Calculated properties

1. ZnPbRb2F6 (Fm-3m, #225): r2SCAN meta-GGA (remark: without LO-TO splitting) top zone-centre optical mode 488 1/cm